Simulation summary

At the DFT-r2SCAN level, the (11-24) Zn2Y2Te surface (P-6m2) shows a γ_surf of 1.03 J/m².